Calculated properties

When the reaction Pt(CH3)2(Cp)* → Pt(CH3)(Cp)* + CH3* on Pt(111) is calculated with RPBE//rev-vdW-DF2 (remark: this method puts whole depositions too far uphill; an adsorbate's ring lies on the surface, and has nearly left its metal), the reaction energy with each species adsorbed separately is -0.24 eV. When the conversion of adsorbed RuCl(CO)3 and adsorbed AlH3Cl into adsorbed RuHCl(CO)3 and adsorbed AlH2Cl on Al/Ru-terminated RuAl(110) is calculated with r2SCAN+rVV10//rev-vdW-DF2 (remark: this method puts whole depositions too far uphill; the slab's lower magnetic state isn't used), the reaction energy with each species adsorbed separately is -0.51 eV. We ran rev-vdW-DF2 on the elementary step AlFI* + * → AlF* + I* on Ni2Al3(10-11) with Al termination (remark: this method puts whole depositions too far uphill) and found that its reaction energy with each species adsorbed separately is -0.54 eV. When the ligand transfer F* + AlH(CH3)2 → H* + AlF(CH3)2, which hands H to a top Al atom (originally bonded to 4 F and 2 O) on amorphous AlOF (1.39 nm² cell) is calculated with RPBE//r2SCAN+rVV10 (remark: not checked against measurements; one site of one small amorphous model; the ligand ends on another atom; the starting site has a lower form), the ΔE (separated reactants → separated products) is -0.08 eV and the energy of the desorbed gaseous product relative to its adsorbed state is 0.49 eV.